Simulation summary

Task: estimate the LDA result for a Sb-on-Ge substitution in trigonal Ti5Ge3 [No. 162] (1 in 18) (remark: doubtful: it includes the strain energy of another functional's geometry).
Answer: energy of substitution 0.8 eV

Q: What does PBEsol give for a Hf-on-Sc substitution in tetragonal ScNi2Ge2 [No. 139] (1 in 5)?
A: The energy of substitution is 0.5 eV.